According to optB88-vdW//rev-vdW-DF2, the reaction SiClI* → SiI* + Cl* on Si-terminated ZrSi2(021) (axes c < a < b) (remark: not checked against measurements) has a reaction energy (each species adsorbed separately) of -0.81 eV.
According to RPBE//rev-vdW-DF2, the splitting of surface-bound NH into adsorbed hydrogen and nitrogen atoms on Cu(111) (remark: not checked against measurements) has a reaction energy (each species adsorbed separately) of 1.27 eV.
At the r2SCAN+rVV10//rev-vdW-DF2 level, the reaction HCOOH* → CHOH* + O* on Mo(110) precovered with 5.3 Cl per nm² (1.12 nm² cell) (remark: not checked against measurements; the layer rearranges into a higher form than its reference, and a lower one may exist) shows a reaction energy (each species adsorbed separately) of -1.08 eV.
According to optB88-vdW//rev-vdW-DF2, the reaction Ti(NH2)Cl* → Ti(NH)Cl* + H* on N/Ti-terminated TiN(100) (remark: this method puts whole depositions too far uphill) has a reaction energy (each species adsorbed separately) of 0.59 eV.
According to RPBE//r2SCAN+rVV10, the reaction AlMe2* → AlMe* + Me* (further dissociation; following AlMe3 → AlMe2* + Me*; the grafted Al is bonded to two O of the surface) on bare amorphous InGaZnO4 (1.16 nm² cell) (remark: not checked against measurements; one patch of a glass that a learned potential made) has a reaction energy of -0.83 eV.
At the r2SCAN+rVV10 level, the reaction [C4H9S]* + MoO2Cl2 → Cl* + [C4H9S]MoO2Cl* at a full inhibitor layer of butanethiol (bound by BuSH → C4H9S* + ½ H2; 5.7 per nm²) on Ru(0001) (clean surface) (1.57 nm² periodic slab model) (remark: not checked against measurements; the separated products may be too high) shows a reaction energy (from the separated reactants to the separated products) of 1.38 eV.
At the rev-vdW-DF2 level, the reaction Ti(N(CH3)2)2* → Ti(N(CH3)2)* + N(CH3)2* on Si/Ti-terminated Ti5Si3(0001) (remark: this method puts whole depositions too far uphill; the program warned about an electronic state) shows a reaction energy (each species adsorbed separately) of -0.06 eV.
At the HSE06-D3(BJ)//r2SCAN+rVV10 level, the etch step (*O)(*Si)(*SiH)SiH + F2(g) → (*O)(*SiH)SiHF + *SiF (F2 breaking the Si-Si back bond; O inserted in one of its back bonds) on silicon (100) surface in the 2×1 reconstruction with one hydrogen atom at each end of every dimer (lateral cell size: 1.18 nm²) (remark: not checked against measurements) shows a reaction energy (from the separated reactants to the product) of -7.42 eV.